Q: What does PET-OMat-S (machine-learned potential) give for Gd substituting for Ti in ramsdellite TiO2 (Pnma) (1 in 8)?
A: The substitutional energy is 1.49 eV.

Task: estimate the GGA-PBEsol result for orthorhombic GaBAsSb (Pmm2).
Answer: density of electronic states g(E) within roughly 0.4 eV on either side of the Fermi level 0.095 states/eV per atom

Q: What does HSE give for a (010) slab of orthorhombic AgIn5 (Cmmm) (6.5 Å film)?
A: The calculated energy gap is 0.00 eV.

Task: estimate the PBEsol+DMFT result for gallium on the cobalt site (Ga_Co) in rhombohedral CoPtF6 (R-3) (1 in 4).
Answer: maximum PM-phase persistent d-shell moment 2.891 μ_B and max. instantaneous d moment 2.914 μ_B

Q: What does r²SCAN give for hexagonal Zr4C2SbS (P-6m2)?
A: The calculated energy gap is 0.00 eV.

Q: What does HSE give for magnesium on the copper site (Mg_Cu) (9-fold site) in monoclinic KCu3Se2 (C2/m) (1 in 18) (remark: doubtful: it includes the strain energy of another functional's geometry)?
A: The substitutional energy is -0.19 eV.

Q: What does PET-OMat-S (machine-learned potential) give for a neutral Y-on-Co antisite (next to 1 Co) in Y3Co3In (Cmcm) (42-atom cell, from the pure elements)?
A: The formation energy E_f is 1.87 eV.

Task: estimate the GGA-PBEsol result for tin on the silicon site (Sn_Si) in CrB-type zirconium monosilicide (1 in 12).
Answer: substitutional energy 1.57 eV